formula  symmetry  theory  result  measured
As10Cs10Mg7Zn3  Pmm2, no. 25  HSE06 hybrid DFT  computed direct band gap 1.29 eV; computed energy gap including spin-orbit interaction 1.15 eV  -
Rb2CaSnO4  Pnnm  HSE06 hybrid DFT  computed direct band gap 3.98 eV  -
Y3TaO7  Cmcm  HSE06 hybrid DFT  computed direct band gap 5.27 eV; computed energy gap including spin-orbit interaction 5.07 eV  -
Ba3K2O4  R-3m, no. 166  HSE06 hybrid DFT  computed direct band gap 3.80 eV; computed energy gap including spin-orbit interaction 3.52 eV  -
Ca2O5Sc2  Pnma, no. 62  HSE06 hybrid DFT  computed direct band gap 5.34 eV  -
Ba9K4Na14O18  P-3m1, no. 164  HSE06 hybrid DFT  computed direct band gap 4.08 eV  -
Cr2O6W  P-31m, no. 162  HSE06 hybrid DFT  computed direct band gap 3.01 eV  -
BeCl12Th4Zr2  P-1, no. 2  HSE06 hybrid DFT  computed direct band gap 1.22 eV  -
Ca2CuNbO6  P2_1/c, no. 14  r2SCAN meta-GGA  computed direct band gap 1.17 eV  -
ThGeO4  I41/a  HSE06 hybrid DFT  computed direct band gap 6.13 eV; volumetric mass density 8.05 g/cm^3; signed distance to the hull of all other phases (positive above) 18 meV per atom  density 7.98 g/cm³ (scheelite (α), directly measured density)
CaO3Sr2  P-3m1, no. 164  HSE06 hybrid DFT  computed direct band gap 5.05 eV; computed energy gap including spin-orbit interaction 4.83 eV  -
Fe3Ge2O8  Cmce, no. 64  HSE06 hybrid DFT  computed direct band gap 0.90 eV; volumetric mass density 5.18 g/cm^3; signed distance to the hull of all other phases (positive above) 34 meV per atom  -
C2N4Ti  Pbcn, no. 60  HSE06 hybrid DFT  computed direct band gap 2.57 eV  -
Ba2CuInS4  I-4, no. 82  HSE06 hybrid DFT  computed direct band gap 2.15 eV; computed energy gap including spin-orbit interaction 2.15 eV; volumetric mass density 4.62 g/cm^3; signed distance to the hull of all other phases (positive above) 102 meV per atom  -
CuHg2ITe2  Cmc2_1, no. 36  HSE06 hybrid DFT  computed direct band gap 1.00 eV  -
AlAsS3  Cmc2_1, no. 36  HSE06 hybrid DFT  computed direct band gap 2.49 eV; computed energy gap including spin-orbit interaction 2.14 eV  -